compound  symmetry  case  experiment  method  remark  result
CoCuNi2  P2/m, no. 10  -  -  hybrid DFT (HSE06)  doubtful: the cell isn't fully relaxed  mean atomic volume 11.8 Å³ per atom
Rb2ZrCl2Br4  C2/m  -2% uniaxial strain along [010]  -  DFT-PBEsol  -  mean atomic volume 31.2 Å³ per atom
CaZn2SeO6  R3, no. 146  -  -  MACE-MPA-0+D3(BJ) (machine-learned potential)  -  C44 54.42 GPa; Poisson's ratio from the Hill-averaged bulk and shear moduli 0.334; longitudinal wave speed c_L in a polycrystal 6.400 km s⁻¹; isotropic aggregate V_S 3.196 km s⁻¹; θ_D from the mean sound velocity 476.4 K
Ga2B4As3Sb3  P3m1, no. 156  -1% isotropic strain within the (0001) plane  -  M08-SO  -  calculated E_g^dir 3.288 eV
BaSrNb2O6  Fm-3m, no. 225  -  -  r2SCAN+rVV10  -  electronic density of states near the Fermi level (within about 0.2 eV) 0.242 states/eV per atom
Na2Sc2S3Te  C2, no. 5  -  -  DFT-PBEsol  without LO-TO splitting  highest Γ-point phonon frequency 360 cm^-1
Ir5Al4Ge  P4/mmm, no. 123  under uniaxial strain of +2% in the [110] direction  -  hybrid DFT (HSE06)  -  calculated VBM–CBM gap 0.00 eV
CaAl2O4  P6322, no. 182  -  CaAl2O4 (monoclinic, P21/c): formation enthalpy -2323 kJ/mol  DFT-PBEsol  -  E_f -2.95 eV per atom
TiPt3  I4/mmm  -  -  MACE-MPA-0 (machine-learned potential)  -  min. optical phonon freq. at Γ (imag. as negative) 85.84 cm^-1
Ba2NF  R-3m, no. 166  under an applied pressure of 8 GPa  -  GW (G0W0@PBE)  -  calculated VBM–CBM gap 1.50 eV
V3PtB4  Pmmm, no. 47  -  -  DFT-PBEsol  without LO-TO splitting  highest Γ-point phonon frequency 888 cm^-1
L12 Mg3In  -  -  -  hybrid DFT (HSE06)  without LO-TO splitting  highest Γ-point phonon frequency 236 cm^-1